First-principles data

Formula, Space group, System, Functional, Remark, Result
SnSiC2, Pmm2, -, PBEsol, -, formation energy from the elements 0.70 eV/atom
PbZn4Te5, I4/mmm, -, AM05, -, "near-Fermi-level density of states (DOS, window half-width ≈ 0.2 eV) 0.374 states/eV per atom"
In2Al4N3P3, P3m1, on the lattice of In2Al4N3As3, PBEsol, -, "near-Fermi-level density of states (DOS, window half-width ≈ 0.4 eV) 0.064 states/eV per atom"
C7H5NS5, P-1, -, r2SCAN+D4, "doubtful: the cells may differ in a second way, such as a distortion that only some of them made, so their differences needn't come from the stated change", effective mass of electrons 1.63 m₀